We ran r²SCAN with a full core hole on an O atom (of a hydroxyl; neighbours Ga at 2.11 Å (which has 6 O), In at 2.27 Å (6 O), In at 2.57 Å (6 O); H at 0.974 Å; 0.97 Å from the defect) at interstitial H (charge +1; as a hydroxyl; nearest metals Ga at 2.4 Å, In at 2.6 Å, In at 2.7 Å, In at 2.8 Å and In at 3.1 Å) in amorphous In-Ga mixed oxide with a molar In-to-Ga ratio of 3:1 (remark: such values missed their lab check; a learned potential made the glass) and found that its E_onset(with defect) − E_onset(without defect) for the same atom's O K-edge absorption is 1.75 eV and its centre-of-gravity shift of the O K-edge absorption spectrum with respect to the same atom in the defect-free cell is 0.79 eV.